Simulation summary

[HSE06 hybrid DFT] bridgmanite (MgSiO3) (space group Pnma): calculated smallest direct gap = 8.037 eV; vs observed: MgSiO3 (enstatite, Pbca): band gap 8.8 eV (300 K, normal-incidence specular reflectance)
[DFT (PBEsol)] Ba₄SSe₃ (space group P4/mmm, No. 123), on the lattice of Sr4SSe3 (remark: without LO-TO splitting): highest zone-center phonon = 231 cm⁻¹